Simulation summary

Task: estimate the r²SCAN+rVV10 result for Si(OEt)4 adsorbed on hydroxylated rutile SnO2(110), with 4.7 terminal OH and 4.7 bridging OH per nm² (adsorbed as the whole molecule, 0.78 per square nanometre).
Answer: shortest hydrogen bond (O-H···O, from the surface's H to the acceptor) 1.86 Å and largest change in C-O bond length on adsorption 0.015 Å

Task: estimate the r²SCAN+rVV10 result for octafluorocyclobutane adsorbed on Ge(100)-(2×1), with one OH and one H on each dimer, and every OH on the same side of the row (adsorbed as the whole molecule, 0.78 per square nanometre).
Answer: shortest hydrogen bond (O-H···F, from the surface's H to the acceptor) 2.20 Å and largest change in C-F bond length on adsorption 0.011 Å